When BaCaZn2Si2 (P-3m1) is calculated with DFT-r2SCAN (remark: without LO-TO splitting), the top optical phonon is 293 cm⁻¹.
When PtLi₂Cs₂O₄ (C2/m) is calculated with DFT-PBEsol (remark: without LO-TO splitting), the top optical phonon is 704 cm⁻¹.
When GaZn₂NaO₄ (I-42m) is calculated with DFT-r2SCAN (remark: without LO-TO splitting), the top optical phonon is 653 cm⁻¹.
We ran GFN1-xTB (tight binding) on ordered Ge₀.₈Si₀.₂ (R3m) (remark: without LO-TO splitting) and found that its top optical phonon is 318 cm⁻¹.
We ran GFN1-xTB (tight binding) on ordered W₀.₅Mo₀.₅S₁.₇₅Se₀.₂₅ (P3m1) (under biaxial strain of +1.5% in the (0001) plane, other dimensions fixed) (remark: doubtful: it relaxed to a cell whose proportions differ from the given one's by over 8%; without LO-TO splitting) and found that its top optical phonon is 433 cm⁻¹.
We ran DFT-HSE06 on Al₂ZnCu₄Zr (P4/mmm) (remark: without LO-TO splitting) and found that its top optical phonon is 304 cm⁻¹.
We ran DFT-HSE06 on PbMn₃ (Fm-3m) (remark: not the ground state; without LO-TO splitting) and found that its top optical phonon is 163 cm⁻¹.
We ran WC on LiAu2Si (Fm-3m) (remark: without LO-TO splitting) and found that its top optical phonon is 377 cm⁻¹.
We ran PET-OMat-S (machine-learned potential) on Cs2MgSnTe4 (I-42m) (remark: without LO-TO splitting) and found that its top optical phonon is 239 cm⁻¹.
We ran DFT-PBEsol on B₄AlP₃As₂ (R3m) (remark: without LO-TO splitting) and found that its top optical phonon is 758 cm⁻¹.
We ran DFT-HSE06 on La2PtAu (R-3m) (remark: without LO-TO splitting) and found that its top optical phonon is 130 cm⁻¹.
When NbAsS (Immm) is calculated with PET-MAD-S 1.6 (machine-learned potential) (remark: without LO-TO splitting), the top optical phonon is 317 cm⁻¹.
When CdZn2STe2 (I-4m2) (-1.5% uniaxial strain along [001]) is calculated with DFT-HSE06 (remark: without LO-TO splitting), the top optical phonon is 254 cm⁻¹.
We ran DFT-r2SCAN on ordered Mg₀.₂₅Cd₀.₇₅S₀.₇₅Se₀.₂₅ (P3m1) (+2.4% isotropic strain within the (0001) plane) (remark: without LO-TO splitting) and found that its top optical phonon is 312 cm⁻¹.
When NbNaOCl₄ (C2) is calculated with BEEF-vdW (remark: without LO-TO splitting), the top optical phonon is 750 cm⁻¹.
When Zn₂ScY (Fm-3m) is calculated with DFT-PBEsol (remark: without LO-TO splitting), the top optical phonon is 193 cm⁻¹.